Crystal  Space group  Functional  Energy of formation [eV per atom]
Ba1 Bi1 Li1 O6 Te1  F-43m  r²SCAN  -1.76